First-principles data

Crystal; Method; Result
Fm-3m Ag(111) grown on P-62m CaP(10-10); r2SCAN+rVV10; "shortest film–substrate distance 2.66 Å; interface dipole (ID) 1.90 eV"
I41/a BaWO4(001) grown on Fd-3m CoCr2O4(100); r2SCAN+rVV10; "shortest film–substrate distance 2.02 Å; interface dipole (ID) -0.813 eV"
P-3m1 CaCd2Sb2(0001) on Fd-3m Si(111); r2SCAN+rVV10; shortest film–substrate distance 2.58 Å
Fm-3m Au(111) on Fd-3m MgSc2S4(110); r2SCAN+rVV10; "shortest film–substrate distance 2.40 Å; interface dipole (ID) 0.345 eV"
Pnnm OsAs2(010) on P3221 SiO2(10-10); r2SCAN+rVV10; "shortest film–substrate distance 2.16 Å; interface dipole (ID) -2.32 eV"
Im-3m W(111) grown on Fm-3m ThO2(111); r2SCAN+rVV10; "shortest film–substrate distance 2.02 Å; interface dipole (ID) 1.76 eV"
P4/nmm CuMnAs(001) on Pnma Sb2S3(100); r2SCAN+rVV10; "shortest film–substrate distance 2.26 Å; interface dipole (ID) -0.279 eV"
Pm-3n Cr3Si(111) grown on R-3 CaSnO3(0001); r2SCAN+rVV10; "shortest film–substrate distance 1.93 Å; interface dipole (ID) 3.71 eV"